Crystal	Space group	Case	Functional	Result
CuVO3	Cm	(010) surface, 7.8 Å film	GGA-PBEsol	net magnetization 0.0 Bohr magnetons per atom
LiCN$_{4}$H$_{2}$O	-	substitutional boron impurity at the carbon site in a sheet, 1 in 4	r2SCAN+D4	net magnetic moment of the simulation cell (spin only) 1 Bohr magnetons; highest spin moment of any atom 0.104 Bohr magnetons
Ta-Nb compound Ta$_{4}$Nb$_{3}$	P6/mmm	-	GGA-PBEsol	DOS within ~0.4 eV of E$_{F}$ 0.981 states/eV per atom
Ga$_{2}$IrMn$_{2}$PtRh$_{2}$	P-4m2	-	WC	net magnetization 1.1 Bohr magnetons per atom